Computed values

| Formula | Space group | Functional | Remark | Mixing energy relative to Ca3Al2As4 and Ca3Ga2As4 in the C2/c structure [meV/atom] |
|---|---|---|---|---|
| Ca6Al3GaAs8 | P1, #1 | SCAN | doubtful: it includes the strain energy of another functional's geometry | 0.007 |
| Ca3AlGaAs4 | C2 | HSE06 | doubtful: it includes the strain energy of another functional's geometry | 0.138 |